First-principles data

Ti substituting for Ru at the coincidence interface of RuAl(110) with N-terminated TiN(111), one solute atom per 1.64 nm², matched at 13:21 surface cells, rotated by 11.3°, TiN strained by 1.7% and -1.2%
functional: DFT (r2SCAN)
remark: not checked against measurements; an idealized interface, with no sites tried inside the TiN; the host has moments that may be an artifact
free-surface segregation energy (substitutional, bulk RuAl reference, solute on the RuAl fracture face, negative = binding): -0.91 eV

Co substituting for Ru at the coincidence interface of RuAl(110) with O-terminated α-quartz SiO2(0001), one solute atom per 1.26 nm², matched at 10:6 surface cells, rotated by 0°, SiO2 strained by 1.1% and -1%
functional: DFT (r2SCAN)
remark: not checked against measurements; an idealized interface, with no sites tried inside the SiO2; the partner has distorted; the host has moments that may be an artifact; the interface was relaxed in a higher electronic state; the conductor would break within itself first; the fracture surfaces are metastable; the bare oxygen-rich face may have a lower form
free-surface segregation energy (substitutional, bulk RuAl reference, solute on the RuAl fracture face, negative = binding): -0.42 eV

Co on the Ru site at the coincidence interface between RuAl(110) and Ta-terminated TaN(0001) in the WC structure, interfacial solute density of one atom per 1.51 nm², 6:10 surface cells in coincidence at 24.7°, TaN side strained by 1.6% and -0.5%
functional: DFT (r2SCAN)
remark: not checked against measurements; an idealized interface, with no sites tried inside the TaN; its electronic state is unsure; the host has moments that may be an artifact; the conductor would break within itself first
free-surface segregation energy (substitutional, bulk RuAl reference, solute on the RuAl fracture face, negative = binding): -0.31 eV